Computed values

Task: estimate the r2SCAN+rVV10 result for Ni(111) on Ti2N(111) (anti-rutile structure) (remark: this method failed its lab check).
Answer: work of separation 3.70 J/m², work of adhesion (at most twice the metal's surface energy) 3.70 J/m² and contact angle 60 degrees